First-principles data

Compound, System, Method, Remark, Zn 2p3/2 relative binding energy (substrate line set to zero) [eV], Initial-state contribution to the substrate-referenced zinc 2p3/2 binding-energy shift [eV]
"hydroxylated wurtzite ZnO(0001), with 5.6 bridging OH per nm²", "surface Zn atom (bonded to 3 O, and to N of the adsorbate; 1.2 Å below the adsorbate-free surface's top heavy atom) beside intact adsorbed SiMe3(NMe2), coverage 0.92 per nm²", r²SCAN ΔSCF on r²SCAN+rVV10 geometries, "its lab check passed, but had no case like this; the slab has an unscreened polarization field; the slab's own field lowers the top's lines by roughly 0.2 eV against the substrate's; a bond of the surface opens", 0.73, 0.68